AlAsS2Se2 in P-4, tetragonal, uniaxially strained by +2% along [110], zero transverse strain | PBE+D3(BJ) | mean distance to the nearest neighbour 2.293 Å | shortest distance from Al to its first shell of neighbours 2.282 Å | longest distance from Al to its first shell of neighbours 2.422 Å
GeSi2 in P-3m1, trigonal | GFN1-xTB (tight binding) | mean electron effective mass 0.31 electron masses
GeSiO4 in F-43m, cubic | PBE | calculated smallest direct gap 4.087 eV
HfVNbS6 in P3m1 | PBE+D3(BJ) | formation energy -1.2 eV per atom
AgCdInSb2 in Cmc21, orthorhombic, +1% (001) biaxial strain | PBE | calculated band gap 0.0 eV
InGaN2 in Cm, monoclinic, -1.2% (010) biaxial strain | PBEsol | lattice constant a 12.28 Å | lattice constant b 3.373 Å | lattice constant c 7.847 Å | density 6.743 g/cm³ | mean distance to the nearest neighbour 1.984 Å | shortest distance from N to its first shell of neighbours 1.926 Å
La2MnCoSi2 in P-4m2, +3.6% uniaxial strain along [110] | PBEsol | lattice constant a 4.130 Å | lattice constant c 6.912 Å | density 6.313 g/cm³ | mean distance to the nearest neighbour 2.561 Å | shortest distance from Si to its first shell of neighbours 2.346 Å | longest distance from Si to its first shell of neighbours 2.346 Å
CoPtCu in P3m1, trigonal, +0.8% (0001) biaxial strain | PBE | net magnetic moment 0.6 μB per atom